{"formula": "Ba3AuO4", "sg": "No. 51", "case": "neutral O vacancy defect", "xc": "r²SCAN+rVV10", "total magnetic moment difference (cell with one vacancy minus perfect cell) [μ_B]": 0.00}